Simulation summary

Within DFT-PBE, the (0001) surface of KPa2As3 in P-3m1 (another cut) is found to have an E_surf of 0.64 J/m^2.
A (20-21) slab of NaCoS2 in P-3m1 (ISPIN = 1) was studied in r²SCAN+rVV10, where its E_surf equals 0.89 J/m^2.
Within DFT (r2SCAN), the (100) surface of Sr3ThN3 in Pm-3m is found to have an E_surf of 0.48 J/m^2.
Within DFT (r2SCAN), the (105) surface of NiAl12 in I4/mmm (no spin) is found to have an E_surf of 1.20 J/m^2.
Within DFT (r2SCAN), a (3 1 1) slab of cubic Laves phase HfW2 is found to have an E_surf of 3.26 J/m^2.
Within DFT (r2SCAN), the (102) surface of Pt5AuSn2 in I4mm is found to have an E_surf of 1.11 J/m^2.
A (3 1 0) slab of ScAg4 in I4/m was studied in r²SCAN+rVV10, where its E_surf equals 1.59 J/m^2.
Within r²SCAN+rVV10, a (0 0 1) slab of SrSnP in P4/nmm is found to have an E_surf of 0.50 J/m^2.